First-principles data

rev-vdW-DF2 predicts that the surface reaction SiH2Cl2_ad → SiH2Cl_ad + Cl_ad on Si-terminated TaSi2(10-12) in the presence of 17.7 coadsorbed Ta per nm² (in-plane cell area 1.53 nm²) (remark: this method missed its lab check on clean surfaces' barriers; the surface itself rearranges; an adsorbed state may be short-lived; it may split as it lands; the layer has a lower arrangement that the search missed; further bonds break past the saddle) has an activation energy from the adsorbed reactant of 0.02 eV.
rev-vdW-DF2 predicts that the reaction SiFN(CH3)2* → SiN(CH3)2* + F* on Mo/Si-terminated tetragonal MoSi2(110) (remark: this method missed its lab check) has an activation energy from the adsorbed reactant of 0.80 eV.
RPBE//rev-vdW-DF2 predicts that the reaction AlCpI* → Al(Cp)* + I* on Al-terminated NiAl(100) (remark: an adsorbate's ring lies on the surface, and has nearly left its metal) has an activation energy from the adsorbed reactant of 0.14 eV.
rev-vdW-DF2 gives the surface step Si3H8* → SiH3SiHSiH3* + H* on the Ni termination of δ-Ni2Si(100) (cell axes b < a < c) covered beforehand with 5.7 CO per nm² (in-plane cell area 1.05 nm²) (remark: this method missed its lab check on clean surfaces' barriers; the layer rearranges into a higher form than its reference, and a lower one may exist; it may split as it lands) an activation energy from the adsorbed reactant of 0.39 eV.
rev-vdW-DF2 predicts that the reaction Me-amd* → CH3NC(CH3)NCH2* + H* on Ru(10-15) precovered with 3.0 O per nm² (1.35 nm² cell, Me-amd: N,N'-dimethylacetamidinate) (remark: this method missed its lab check on clean surfaces' barriers) has an activation energy from the adsorbed reactant of 0.56 eV, an Ea,rev (from separately adsorbed products) of 0.67 eV and a change in apparent activation energy relative to the clean surface, both measured from the gas phase of 0.25 eV.
rev-vdW-DF2 predicts that Rh(CH2CHCH2)3* → Rh(CH2CHCH2)2* + CH2CHCH2* on CO-precovered Rh(211) (7.3 CO/nm²) (in-plane cell area 1.78 nm²) (remark: this method missed its lab check on clean surfaces' barriers; an adsorbed state may be short-lived) has an activation energy from the adsorbed reactant of 0.01 eV.
rev-vdW-DF2 gives the dissociation of adsorbed CH2CC into adsorbed CHCC and H on the Al/Ru-terminated RuAl(110) surface (remark: this method missed its lab check) an activation energy from the adsorbed reactant of 0.47 eV.
optB88-vdW//rev-vdW-DF2 predicts that the dissociation of adsorbed CH2CHCHCH2 into adsorbed CH2CHCHCH and H on the Hf/N-terminated HfN(100) surface (remark: the same calculation in rev-vdW-DF2 missed its lab check) has an activation energy from the adsorbed reactant of 1.73 eV and a transition-state level on the energy profile, with the gas-phase reactant as zero of -0.84 eV.
r2SCAN+rVV10//rev-vdW-DF2 predicts that splitting of chemisorbed CHNH into adsorbed CNH and a hydrogen adatom on Al-terminated Ni2Al3(10-11) (remark: the same calculation in rev-vdW-DF2 missed its lab check) has an activation energy from the adsorbed reactant of 2.15 eV.
optB88-vdW//rev-vdW-DF2 predicts that CH3CH2OH* → CH3CHOH* + H* on EtCp-precovered Mo(110) (2.3 EtCp/nm²) (in-plane cell area 1.75 nm²) (remark: the same calculation in rev-vdW-DF2 missed its lab check on clean surfaces' barriers) has an activation energy from the adsorbed reactant of 0.98 eV, an Ea,rev (from separately adsorbed products) of 1.53 eV and a transition-state level on the energy profile, with the gas-phase reactant as zero of 0.41 eV.
RPBE//rev-vdW-DF2 predicts that the reaction TiCpCl3* → Ti(cyclo[CCHCHCHCH])Cl3* + H* on Al-terminated Al3Ti(110) precovered with 5.0 C2H5 per nm² (in-plane cell area 1.4 nm²) (remark: the layer rearranges into a higher form than its reference, and a lower one may exist; the reactant is unbound in this method, so this means little) has an activation energy from the adsorbed reactant of 4.01 eV.
r2SCAN+rVV10//rev-vdW-DF2 gives the dissociation of adsorbed IrO(CH2CHCHCH2) into adsorbed Ir(CH2CHCHCH2) and O on Ir(211) (remark: the same calculation in rev-vdW-DF2 missed its lab check) an activation energy from the adsorbed reactant of 0.60 eV.
optB88-vdW//rev-vdW-DF2 predicts that the reaction AlClI2* → AlClI* + I* on Al-terminated D023-ZrAl3(110) (remark: the same calculation in rev-vdW-DF2 missed its lab check; the saddle is mainly another motion than the bond's breaking) has an activation energy from the adsorbed reactant of 0.02 eV and a transition-state level on the energy profile, with the gas-phase reactant as zero of -2.45 eV.
optB88-vdW//rev-vdW-DF2 gives splitting of chemisorbed SiFI into adsorbed SiF and an iodine adatom on Si-terminated Mo5Si3(110) (remark: the same calculation in rev-vdW-DF2 missed its lab check) an activation energy from the adsorbed reactant of 0.30 eV.
r2SCAN+rVV10//rev-vdW-DF2 predicts that the reaction SiCl2* → SiCl* + Cl* on Ni/Si-terminated NiSi(111) precovered with 3.5 Cl per nm² (1.16 nm² cell) (remark: the same calculation in rev-vdW-DF2 missed its lab check on clean surfaces' barriers; the saddle has no imaginary mode on a rigid slab; the surface itself rearranges) has an activation energy from the adsorbed reactant of 0.17 eV and a change in apparent activation energy relative to the clean surface, both measured from the gas phase of 0.37 eV.
RPBE//rev-vdW-DF2 gives the reaction Si2Cl6* → SiCl2SiCl3* + Cl* on Co/Si-terminated CoSi(100) precovered with 2.6 CH2CHCH2 per nm² (1.17 nm² cell) (remark: it may split as it lands; the reactant is unbound in this method, so this means little) an activation energy from the adsorbed reactant of 0.15 eV.